Computed values

With HSE06+D3(BJ), we obtain for rhombohedral As2SSe2 [R-3m] (-0.75% (0001) biaxial strain) a computed E_g^dir of 0.808 eV.
Calculations on rhombohedral CdGaBiTe [R3m] (at the lattice parameters of CdAlBiTe) with DFT-r2SCAN yield a DOS within ~0.2 eV of E_F of 0.033 states/eV per atom.
Calculations on orthorhombic MgZr3Zn2NiAl2 [Amm2] with PET-OMat-S (machine-learned potential) yield a frequency of the lowest Γ-point optical mode (negative values denote imaginary frequencies) of 108.1 1/cm.
Calculations on cubic Ca6TiS8 [Fm-3m] with HISS+SOC yield a computed bandgap of 3.00 eV.